* RbAgHfTe3 (P21/m), (010) surface, 8.3 Å film: PET-OMat-S (machine-learned potential) γ_surf 0.20 J/m²
* ordered Sn0.25Ge0.25Si0.5O2 (P1, No. 1): GGA-PBEsol (remark: doubtful: the cell and its end members may not have kept one structure) formation energy referenced to the P21 phases of GeSiO4 and SnSiO4 10.20 meV/atom